Computed values

| Crystal | Symmetry | System | Theory | Mean surface energy of the equilibrium morphology [J/m^2] | Percentage of total facet area from the dominant form in the equilibrium morphology [%] | Equilibrium morphology flatness | Crystal elongation from the Wulff construction | Equilibrium morphology sphericity | Nanoparticle formation energy (size 5 nm) [eV/atom] |
|---|---|---|---|---|---|---|---|---|---|
| Bi2CoMn4 | No. 140 | - | DFT (r2SCAN) | 0.63 | 70 | 1 | 1.56 | 0.83 | 0.081 |
| TiGa2RbSbO8 | No. 84 | face: (1 2 2) | DFT (r2SCAN) | 0.68 | 72 | 1 | 1.87 | 0.83 | -2.161 |